Computed values

r2SCAN+rVV10 predicts that rhombohedral Se8Sn4Tl (R-3m, rhombohedral) has a shear modulus of 13 GPa and a Young's modulus of 32 GPa. DFT-HSE06 predicts that rhombohedral AsInTe3 (R3m, rhombohedral) has a theoretical band gap of 0.4 eV. DFT-r2SCAN predicts that L12 Co3Ti (110) (Pm-3m, cubic) has a surface energy of 2.7 J/m2. r2SCAN+rVV10 gives tetragonal Cu3SiTe4 (101) (I-42m, tetragonal) a work function of 5.1 eV. r2SCAN, harmonic gives HfZr4C5 (I4/mmm) (element: C) a root-mean-square displacement of C along one axis at 298 K by r2SCAN of 0.06 Å. DFT-r2SCAN predicts that orthorhombic Ge6Hf5Sc5 (Amm2, orthorhombic) has a width of the hyperbolic range of photon energy of 0.00 eV, a chroma C* of 3, a lightness L* of 76, a redness a* of -3, a yellowness b* of 1 and a least plasma energy over polarisations of 1.77 eV. DFT-r2SCAN predicts that monoclinic PtTe5 (P2/m, monoclinic) has a net moment of 0.0 μB/atom. DFT-r2SCAN gives cubic neodymium zirconium oxide (Fd-3m, cubic) (remark: without LO-TO splitting) a top optical phonon of 752 cm-1.